Computed values

At the r2SCAN level, Ag5PS4Cl2 [Amm2] shows a mean Ag Bader volume of 20.3 Å³, a mean P Bader volume of 10.9 Å³, a mean S Bader volume of 23.7 Å³ and a mean Cl Bader volume of 25.6 Å³.